PBE predicts that the α-VNaO3 (001) surface (8.3 Å thick) has an ionization energy of 6.7 eV.

PET-OMat-S (machine-learned potential) gives a zirconium substitutional on titanium (next to 4 Mo, 6 Si and 2 Ti) in MoWTi2Si4 (#25) (1 of 8 replaced) a substitution energy of 0.4 eV.